compound	symmetry	case	theory	remark	result
ScAl3N4	P3m1	at 16 GPa	GW (G₀W₀@PBE)	-	calculated smallest direct gap 4.457 eV
Hf2NCl	P-6m2, No. 187	-	PBE	-	formation energy -0.93 eV/atom
ordered Si0.5Sn0.5	R-3m, No. 166	-	PBE	-	lattice constant a 4.233 Å; lattice constant c 42.66 Å; density 4.419 g/cm³; mean distance to the nearest neighbour 2.568 Å; shortest distance from Sn to another atom 2.623 Å
TiFeCoPt	P4mm, No. 99	-	SevenNet-0 (machine-learned potential)	-	formation energy -0.45 eV/atom
ordered Sn0.125Si0.875C	P3m1, No. 156	-	GFN1-xTB (tight binding)	-	mean electron effective mass 0.74 m_e
GaBBi2	P3m1, No. 156	-	PET-MAD-S 1.6 (machine-learned potential)	-	bulk modulus 49 GPa
ordered Sc0.8Ga0.2N	I4/mmm, No. 139	cell parameters taken from Sc4InN5	r2SCAN	without LO-TO splitting	highest zone-center phonon frequency 665 cm-1
ordered Ge0.2Si0.8	R3m, No. 160	(10-10) in-plane biaxial strain of +1%	GFN1-xTB (tight binding)	-	calculated smallest direct gap 1.005 eV
ordered Ge0.3125Si0.6875	Pm, No. 6	(001) in-plane biaxial strain of -0.5%	r2SCAN	-	calculated band gap 0.61 eV
SnGeBi4Te8	-	sheet	HSE06@PBE	-	calculated band gap 0.53 eV
ordered Ge0.125Si0.875	Cm, No. 8	-	HSE06	-	calculated smallest direct gap 1.452 eV
ScSbSeTe2	-	sheet, +2% biaxial strain in its plane	LDA	doubtful	ionization energy 5.32 eV
WZ InAs	-	-	PBEsol+D3(BJ)	-	lowest optical phonon at the zone centre (negative if imaginary) 36.71 cm⁻¹
Lu2GaAlO6	C2/m, No. 12	-	LDA	-	volume 10.5 Å³/atom
Y2AlP3	P-6m2, No. 187	-	PBEsol	-	density 4.032 g/cm³; mean distance to the nearest neighbour 2.709 Å; lattice constant a 3.797 Å; lattice constant c 9.820 Å; mean distance from the Al site to its 6 nearest neighbours 2.630 Å
ordered Sr0.5Ca0.5F2	R-3m, No. 166	(0001) in-plane biaxial strain of +1.5%	PBE	-	volume 15.6 Å³/atom
Sc6Se2Te7	C2/m, No. 12	-	PET-OMat-S+D3(BJ) (machine-learned potential)	-	formation energy -1.29 eV/atom
Lu2AgTl	Fm-3m, No. 225	at p = 3 GPa	PBEsol	-	density of states within about 0.2 eV of the Fermi level 0.711 states/eV per atom; mean Fermi velocity 2.951 10⁵ m/s
Mo3Fe3Al2C2	P-4m2, No. 115	at p = 2 GPa	LAK	-	net magnetic moment 0.77 μB/atom
SnSi7C4Ge4	P3m1, No. 156	-	PBE	doubtful: it includes the strain energy of another functional's geometry	formation energy 0.29 eV/atom
Sr2ZrTiO6	P4/mmm, No. 123	-	HSEsol	-	calculated smallest direct gap 3.647 eV
Ba3ZrTi2O9	Pmm2	-2% uniaxial strain along [001]	r2SCAN	-	energy relative to the unstrained cell 3.183 meV/atom; uniaxial stress, positive in tension -3.582 GPa
LaScIn6	P4/mmm, No. 123	(001) in-plane biaxial strain of +2.4%	PBEsol	-	strain normal to the (001) plane -1.801 %
ScGe2SbSe5	P3m1, No. 156	(0001) in-plane biaxial strain of -2.25%	SCAN	-	calculated band gap 0.36 eV